Calculated properties

* tetragonal BaSrAu2 [P4/mmm, no. 123]: LAK E_f -0.9 eV per atom
* monoclinic KNaYScSe4 [P2/m, no. 10]: SOGGA (remark: doubtful: it includes the strain energy of another functional's geometry) E_f -1.6 eV per atom
* trigonal ZrNbVN3 [P-3m1, no. 164]: r2SCAN+rVV10 E_f -1.4 eV per atom
* Ni2AlGa [P4/mmm]: DFT (PBEsol) E_f -0.5 eV per atom
* trigonal ScLa [P-3m1, no. 164]: WC (remark: doubtful: it includes the strain energy of another functional's geometry) E_f 0.1 eV per atom
* orthorhombic TaTiW [Imma, no. 74]: DFT (r2SCAN) E_f 0.0 eV per atom
* W5Cu [Cmmm]: PET-OMat-S (machine-learned potential) E_f 0.3 eV per atom
* monoclinic Zr2Nb2CN [P2/m, no. 10]: SG4 E_f -0.9 eV per atom
* orthorhombic LiZrNO [Pmmn, no. 59]: r2SCAN+D3(BJ) E_f -2.4 eV per atom
* Ba2Ni3 [P-3m1]: rMS-RPBEl E_f 0.0 eV per atom
* Zn4OS3 [P-43m]: hybrid DFT (HSE06) (remark: doubtful: it includes the strain energy of another functional's geometry) E_f -1.0 eV per atom
* Tl4H2SeSBr2 [Pm]: DFT (r2SCAN) E_f -0.6 eV per atom